{"formula": "Cu2SrSiS4", "sg": "#121", "case": "+3.6% biaxial strain in the (001) plane, other dimensions held", "xc": "r2SCAN meta-GGA", "mean distance to the nearest neighbour [Å]": 2.346, "shortest distance from S to its first shell of neighbours [Å]": 2.153, "longest distance from S to its first shell of neighbours [Å]": 2.463}